{"formula": "fluorinated monoclinic HfO2(001), with 7.6 bridging F per nm²", "case": "surface Hf atom (bonded to 4 O, 2 F and H, and to C of the adsorbate; 1.0 Å below the adsorbate-free surface's top heavy atom) beside intact adsorbed ZnEt2, coverage 0.95 per nm²", "xc": "HSE06 ΔSCF on r2SCAN+rVV10 geometries", "remark": "its lab check passed, but had no case like this; one of several forms of this termination; the surface is metastable, as it has a lower form; less sure for a transition metal in a compound", "XPS chemical shift of Hf 4f7/2 from the substrate component [eV]": 0.21}